Simulation summary

Q: What does optB88-vdW//rev-vdW-DF2 give for Ir(100) with adsorbed OCHCH$_2$CO (remark: the same calculation in rev-vdW-DF2 missed its lab check)?
A: The formation energy relative to H$_2$O(g), CH$_4$(g) and H$_2$(g) is 2.90 eV.

Q: What does HSE06 hybrid DFT give for a nearest-neighbor F$_\text{O}$–Ga$_\text{Zr}$ pair in m-zirconium dioxide (charge -1, spin 1/2, on the O site with 3 Zr at a mean 2.09 Å, about C1 symmetry, nucleus: O with 1 Ga at 1.92 Å and 2 Zr at 2.01 to 2.11 Å, 1.92 Å from the atom with the most spin) (remark: this charge is never the stable one)?
A: The p contribution to the site's PAW-sphere spin magnetisation is 0.032 electrons.

Q: What does r2SCAN meta-GGA give for the point defect Sn$_\text{Si}$ in zirconium orthosilicate (I4$_1$/amd, no. 141) (remark: this charge state isn't settled)?
A: The Bader charge of the Sn atom in charge state +4 is 2.50 e, the Bader charge of the Sn atom in charge state +3 is 2.52 e, the Bader charge of the Sn atom in charge state 0 is 2.50 e and the Bader charge of the Sn atom in charge state -2 is 1.47 e.

Q: What does rev-vdW-DF2//r2SCAN+rVV10 give for the etch step (*Ge)GeF3 + HF(g) + HF(g) → *GeH + GeF4(g) + HF(g) (HF breaking the last Ge-Ge back bond, with a second HF as the proton's relay; once the site has reacted with 2 HF) on Ge(111):H (1 H per top Ge) (in-plane cell area of 1.25 nm²) (remark: r2SCAN+rVV10 missed its lab check on barriers; may include the relief of strain in an etched pit; other bonds change too)?
A: The activation energy E$_a$ of the reverse reaction from an intermediate is 0.85 eV.

Task: estimate the optB88-vdW on rev-vdW-DF2 geometries result for an ordered monolayer of the phosphonic acid C11H23O3P (R-PO(OH)2 → RPO3H* + ½ H2, R = undec-10-enyl) on Rh(111) (clean surface) (molecules packed at 4.02 per nm², 1 to a cell) (remark: not checked against measurements).
Answer: per-molecule reaction energy ΔE$_r$ (from the uncoated surface and gaseous reactant, ΔE$_r$ < 0 favorable) -2.79 eV

Q: What does r2SCAN ΔSCF give for an O atom (of a hydroxyl; neighbours Ga at 1.89 Å (which has 4 O), Zn at 2.15 Å (4 O), Zn at 2.15 Å (5 O); H at 0.977 Å; 0.98 Å from the defect) at interstitial H (charge +1; as a hydroxyl; nearest metals Ga at 2.3 Å, Zn at 2.6 Å, Zn at 2.6 Å, Ga at 3.1 Å and Zn at 3.1 Å) in amorphous Ga-Zn oxide (Ga:Zn = 2:1) (remark: a learned potential made the glass; without the cell's charged background, about 0.2 eV higher per unit of positive charge)?
A: The E$_B$(O 1s) − ⟨E$_B$(O 1s, defect-free film)⟩ is 1.80 eV.

Q: What does HSE06 on r2SCAN geometries give for an O atom (bonded to 3 Ga; 2.52 Å from the defect) at an O vacancy holding one H (charge +1; as H on metal; the missing O was bonded to 1 In and 2 Ga; nearest metals Ga at 2.0 Å, In at 2.1 Å, Ga at 2.2 Å, Ga at 3.1 Å and In at 3.6 Å) in amorphous phase of In-Ga-Zn-O with 1:4:1 cation stoichiometry (remark: such values missed their lab check; a learned potential made the glass)?
A: The ¹⁷O quadrupole coupling constant (C_Q) is 5.57 MHz.

Task: estimate the r2SCAN+rVV10 on r2SCAN geometries result for an interstitial W impurity in hydrogenated silicon nitride dielectric (amorphous SiN:H, [H] = 20 at.%) (q = +1, E$_F$ = E$_g$/2 above the VBM, average of the lowest-energy sites of all cells) (remark: not checked against measurements; the glass is a bond-switching model).
Answer: E$_{sol}$ (ref. bulk W) 2.83 eV and solution energy relative to a free tungsten atom -5.52 eV

Q: What does DD-r2SCAN give for a nearest-neighbor O$_\text{C}$–Va$_\text{C}$ pair in diamond (carbon) (energetically preferred configuration in each charge state)?
A: The relaxation volume ΔV$_{rel}$ of the +1 charge state, Fermi energy at the valence band edge is 1.0 Å³, the relaxation volume of the defect with charge +1, electron chemical potential at the CBM is 1.8 Å³, the minimum dE_f/dε over defect orientations for biaxial tensile strain in the (001) plane, q = +1, E$_F$ at the VBM is -95 meV/%, the largest (most positive) strain derivative of the formation energy among defect orientations, (001) biaxial tension, charge state +1, Fermi level at the valence band maximum is -27 meV/%, the minimum ∂E$_{form}$/∂ε over orientations, uniaxial tension along [110] with lateral relaxation, charge state +1, Fermi level at E$_v$ is -60 meV/% and the maximum strain derivative of the defect formation energy over orientations, uniaxial tension along [110], charge state +1, Fermi level at the VBM is 33 meV/%.

Task: estimate the r2SCAN meta-GGA result for Pca2_1 HfO$_2$:La with 6.25% La on the cation sublattice and 1.56% compensating plus 1.56% uncompensated V_O on the O sublattice (fully relaxed, one Hf$_{30}$La$_2$O$_{62}$ SQS, uniform shift-across (SA) switching path through Pbcm, O passing through the cation planes) (remark: not checked against measurements; an electronic state is unsure; a structure wasn't relaxed in its final electronic state; sensitive to the k-mesh or electronic state).
Answer: polarization switching barrier 145.9 meV per formula unit and energy offset of the reversed-polarization state from the starting state, without dopant migration -0.3 meV per formula unit

Q: What does RPBE give for a non-defective Al-O bond near the Al$_2$O$_3$-on-GaN(0001) interface (1.1 Å into the amorphous Al2O3 from interface 2, the N face, (000-1), of GaN against Al2O3, total charge 0, reaction: among the atoms of Al-O + HF, a step that breaks Al-O and O-H and forms Al-O and O-H) (remark: one path at one site in one model; a more direct path may be much lower; more than one step, with one saddle converged; not checked against measurements)?
A: The transition-state energy relative to the isolated neutral site and gas-phase HF is 3.12 eV.

Q: What does r2SCAN+rVV10 give for a gain peak (mostly the O-H stretch of OH bonded to Al and Hf) in the infrared difference spectrum (after less before, reacting groups only, field normal to the surface, 20 cm-1 line width) of the step O-H* + HfCl4 → O-HfCl3* + HCl on hydroxylated α-Al$_2$O$_3$(1$\bar{1}$02) slab bearing 4.1 terminal and 4.1 bridged OH per square nanometer of surface (simulation cell of 1.2 nm²) (remark: not checked against measurements; the product may have lower forms)?
A: The infrared intensity per cell of a single line as high as the gain peak is 7.1 km/mol.

Task: estimate the r2SCAN+rVV10 result for a shorted capacitor of tetragonal (P4mm) PbTiO3 (001) between SrO-ended SrRuO3(001) electrodes (17 cation planes thick, ending in TiO2, cubic perovskite SrRuO3 strained to fit the film, abrupt single-domain model, with Al in place of all the outermost cations at its top interface, polarized toward the top interface, reached by spontaneous reversal from the opposite polarity) (remark: not checked against measurements; sensitive to spin; carriers spilled into the film in r2SCAN+rVV10, so barriers and fields reflect a pinned band edge, not the interface; sensitive to spin in the reference capacitor; a band edge is near the Fermi level in r2SCAN+rVV10, so carriers may spill into the film in the reference capacitor).
Answer: shift of the top interface's electron barrier from the stoichiometric interface's (with the stoichiometric capacitor polarized the opposite way) -0.36 eV

Task: estimate the LAK ΔSCF on r2SCAN geometries result for an In atom (with a share of the trapped electrons; neighbours O at 2.17, 2.18, 2.28, 2.31 and 2.44 Å; nearest metal In at 2.78 Å; 4.45 Å from the defect) at interstitial H (charge -1; as a hydroxyl; nearest metals In at 2.5 Å, In at 2.5 Å, In at 2.7 Å, Zn at 2.8 Å and In at 2.9 Å) in a-InZnO (In:Zn = 1:1) (remark: not checked against measurements; a learned potential made the glass; it may ionize in a larger cell; metals trap two of the electrons, and in HSE06 such forms are almost never as stable as charge +1; without the cell's charged background, about 0.2 eV higher per unit of positive charge).
Answer: E$_B$(In 3d) − ⟨E$_B$(In 3d, defect-free film)⟩ -0.37 eV

Task: estimate the RPBE//rev-vdW-DF2 result for SiH$_2$Cl$_2$(ads) on NbSi$_2$(10$\bar{1}$2) (Si-term., 3.9 N(CH$_3$)$_2$/nm² preadsorbed) (A = 1.53 nm²) (remark: the same calculation in rev-vdW-DF2 missed its lab check on clean surfaces; an adsorbed state may be short-lived; it may split as it lands).
Answer: surface binding energy of the adsorbate, E$_b$ (negative if bound) 0.21 eV

Task: estimate the all-electron r2SCAN ΔSCF on r2SCAN+rVV10 geometries result for a C atom (bonded to H, 2 C and Ru; one of 10 alike) of gaseous bis(cyclopentadienyl)ruthenium (RuCp2) (isolated molecule) (remark: its lab check passed, but lacked some of these elements).
Answer: C 1s binding energy shift relative to C bonded to 4 H in gas-phase CH$_4$ -0.77 eV

Task: estimate the r2SCAN-D4/SMD//B3LYP-D4 result for Ge-O bond breaking by H2O in the water-solvated Ge(OH)$_3$-OGe(OH)$_3$ cluster model of GeO$_2$ (cluster-continuum, 1 added explicit waters, pure H2O, addition–elimination via an adduct) (remark: this method missed its lab check; in ωB97M-V/SMD it lies below a neighboring minimum, so is no barrier from that side).
Answer: Gibbs free energy of the first transition state (Ge-O bond formation) relative to the separated reactants at 25 °C 25.0 kJ/mol

Task: estimate the r2SCAN molecular dynamics result for one impact of a neutral 25 eV Ar atom on ($\bar{1}$11)-oriented hydroxylated monoclinic HfO$_2$ with 2.3 terminal OH per nm² and 2.3 bridging OH per nm² (incident along the surface normal, on a trajectory passing 0.89 Å from the O atom 1.8 Å below the top and 1.97 Å from the O atom 1.3 Å below the top, substrate at 0 K) (remark: the total energy wasn't well conserved; one trajectory, not a mean).
Answer: kinetic energy of the remaining atoms at the end of the simulation (543 fs) 6.14 eV, ΔE$_{pot}$(t$_{end}$ = 543 fs) 6.35 eV and energy dissipated by the damping representing the surrounding solid by the end of the 543 fs run 11.48 eV

Task: estimate the PW6B95-D3(BJ)//ωB97X-D3(BJ) result for the metathesis reaction Hf(CH$_3$)$_2$I$_2$ + Al(CH$_3$)$_3$ → Hf(CH$_3$)$_3$I + Al(CH$_3$)$_2$I in the gas phase (remark: not checked against measurements).
Answer: heat of reaction ΔH at 298 K 32.3 kJ/mol

Task: estimate the DFT (PBEsol) result for the band of the O-H stretch of hydrogen-bonded OH bonded to Al and Si (one mode per cell) at the reacting site after the step O-SiMe3* + AlCl3 → O-AlCl2* + SiMe3Cl (earlier: SiMe3(NMe2) binds at O-H and loses NMe2 as HNMe2) on α-cristobalite SiO$_2$(101) slab bearing 4.9 single silanols (≡Si-OH) per square nanometer of surface (simulation cell of 1.6 nm²) (remark: not checked against measurements; the product may have lower forms).
Answer: IR band intensity per simulation cell (electric field along the surface normal) 0.0 km/mol

Task: estimate the r2SCAN+rVV10 result for the etch step Cl2(g) → Cl (held as an anion, near the surface but with no covalent bond to it) + Cl (on its neighbour Si and a further Ge), with the surface's Si-Ge parted (the first reaction of Cl2 near the Si-Si back bond of (*Ge)(*Si)SiCl2; once the site has reacted with 1 Cl2) on Cl-terminated Si$_{0.5}$Ge$_{0.5}$(100)-(2×1) surface with one Cl per dimer atom (cell area 1.22 nm²) (remark: this method missed its lab check on barriers; a higher saddle may lie on the way; another bond may react more easily; includes the strain of a crowded layer; one random arrangement of the alloy).
Answer: intrinsic activation energy (relative to the adsorbed reactant) 0.68 eV, saddle-point energy relative to the separated reactants 0.47 eV, energy barrier for the back reaction 0.28 eV and overall activation barrier (maximum energy increase from any state to a subsequent one) 0.68 eV

Task: estimate the r2SCAN meta-GGA result for interstitial H atom at the P-type core of a perfect 60-degree dislocation in indium(III) phosphide (F$\bar{4}$3m, no. 216) (Burgers vector 1/2⟨110⟩, line along ⟨110⟩, glide plane (111), core structure: glide set, with a 5/7 ring and a single period, one defect per 16.7 Å of line).
Answer: d$_{min}$(H–X) in bulk, X = any neighboring atom, charge state +1 1.42 Å and Löwdin charge of H in the bulk, charge state +1 -0.02 e

Task: estimate the r2SCAN-D4/SMD//B3LYP-D4 result for the aqueous cleavage of the Si-Si bond of SiH3-SiH3 (a cluster model of silicon) by HF2⁻ (2 further explicit waters, etchant at 1 mol/L, associative path) (remark: this method missed its lab check).
Answer: Gibbs free energy of activation ΔG‡ at 25 °C for the greatest climb from the reactants or any previously reached minimum 98.3 kJ/mol and log10 of the Eyring rate constant per bond (s⁻¹) at 25 °C and 1 M etchant -4.4

Q: What does LAK on r2SCAN geometries give for an H atom (neighbours Zn at 1.56 Å (which has 3 O), Zn at 1.65 Å (3 O); nearest O at 2.25 and 2.71 Å) at an O vacancy holding one H (charge -1; as H on metal; the missing O was bonded to 2 In and 1 Zn; nearest metals In at 1.8 Å, In at 1.9 Å, Zn at 2.2 Å, Ga at 3.3 Å and Zn at 3.5 Å) in a-InGaZnO$_4$ obtained at a quenching rate of 3 K ps⁻¹ (remark: such values missed their lab check, which had only other elements; a learned potential made the glass; it may ionize in a larger cell; metals trap two of the electrons, and in HSE06 such forms are almost never as stable as charge +1)?
A: The ²H quadrupolar coupling constant (C_Q) is 0.073 MHz and the electric-field-gradient (EFG) asymmetry η is 0.62.

Task: estimate the rev-vdW-DF2 result for the band of the umbrella of CH3 bonded to N (mixed with the antisymmetric deformation of CH3 bonded to N; antisymmetric deformation of CH3 bonded to Si; the higher in wavenumber of 2 such; one mode per cell) at the reacting site after the step SiMe3(NMe2) → SiMe3* + NMe2* on bare GaN(10-10) (1.0 nm² cell) (remark: the product may have lower forms).
Answer: vibrational frequency in the harmonic approximation 1403 1/cm

Q: What does ωB97M-V/SMD//B3LYP-D4 give for HF-mediated scission, with H$_3$O⁺ present, of the Ge-Ge σ bond in GeH(GeH$_3$)(OH)-GeH$_3$ in water (cluster model of germanium) (+3 explicit H2O, [preassociated etchant] = 1 M, direct path, no adduct, not the lowest found) (remark: this method missed its lab check; the vibrations don't confirm a saddle; ωB97M-V's barriers for Ge and SiGe are far above those from measured etch rates)?
A: The Gibbs free energy of activation ΔG‡ at 25 °C for the greatest climb from the reactants or any previously reached minimum is 151.0 kJ/mol.

Q: What does r2SCAN-D4/SMD//B3LYP-D4 give for the reaction Si(OCH$_3$)(OSiH$_3$)$_3$ + H$_3$PO$_4$ → Si(OCH$_3$)(OSiH$_3$)$_2$(OP(O)(OH)$_2$) + SiH$_3$(OH) in aqueous solution (undissociated species, c = 1 mol/L, pure H2O as implicit solvent only) (remark: checked against only a few measurements)?
A: The Gibbs free energy of reaction at 25 °C is 8.7 kJ/mol.

Task: estimate the r2SCAN on HSE06 geometries result for Cu on Hf's site in HfSiO4 (I41/amd) (charge -1, spin 1, about C2v symmetry, nucleus: Cu with 6 O at 1.99 to 2.18 Å, part of the defect and with the most spin).
Answer: atomic spin population (Voronoi partitioning) 1.034 electrons

Q: What does HSE06 on r2SCAN geometries give for a Ga atom (bonded to 4 O; 3.93 Å from the defect) at interstitial H (charge -1; as H on metal; nearest metals Ga at 1.5 Å, In at 2.3 Å, Ga at 3.4 Å, Ga at 3.7 Å and Zn at 3.8 Å) in amorphous In-Ga-Zn oxide (In:Ga:Zn = 3:2:1) (remark: such values missed their lab check; a learned potential made the glass; usually not the lowest form at this charge; includes a lasting rearrangement of the glass)?
A: The ⁷¹Ga quadrupole coupling constant (C_Q) is 14.3 MHz.

Task: estimate the r2SCAN with semicore states result for a Ga atom (bonded to 5 O at 1.84 to 1.94 Å) in amorphous phase of In-Ga-Zn-O with 1:2:1 cation stoichiometry (defect-free, melt-quenched sample 6) (remark: such values missed their lab check; a learned potential made the glass).
Answer: ⁷¹Ga quadrupole coupling constant (C_Q) 8.6 MHz

Q: What does HSE06 ΔSCF on r2SCAN+rVV10 geometries give for a surface O atom (bonded to H and Ga, and to Ga of the adsorbate; 0.3 Å below the adsorbate-free surface's top heavy atom) beside the adsorbed product of the step O-H* + GaEt3 → O-GaEt2* + C2H6 on hydroxylated (010) surface of β-Ga$_2$O$_3$ with OH densities of 5.8 nm⁻² (terminal) and 5.8 nm⁻² (bridging) (at a coverage of 0.73/nm²) (remark: its lab check passed, but had no case like this; the product may have lower forms)?
A: The binding energy E$_b$ of the oxygen 1s level with respect to the vacuum level of the surface without adsorbates (calibrated to one measured line) is 537.42 eV and the O 1s binding energy shift relative to the substrate peak is 1.66 eV.

Task: estimate the LC-ωPBE-D3(BJ)/SMD//B3LYP-D4 result for the wet-etch reaction in which aqueous HF$_2$⁻ breaks the Si-Si bond of silicon modeled as a SiH(SiH$_3$)$_2$-SiH$_3$ cluster (2 additional explicit water molecules, 1 M etchant, associative pathway, not the lowest path found) (remark: this method missed its lab check).
Answer: Gibbs free energy of activation ΔG‡ at 25 °C for the greatest climb from the reactants or any previously reached minimum 124.1 kJ/mol